DFT results

Compound	Theory	Remark	Electron barrier [eV]	Hole barrier [eV]
F$\bar{4}$3m AlSb(110) covered by Fm$\bar{3}$m TiN(100)	r²SCAN+rVV10 with HSE06 band edges	this method failed a lab check: a barrier's change between two metals on one substrate	1.02	0.538
Fm-3m Al(100) on Cmcm SnSe(010)	r²SCAN+rVV10 with HSE06 band edges	this method failed a lab check: a barrier's change between two metals on one substrate	0.198	0.291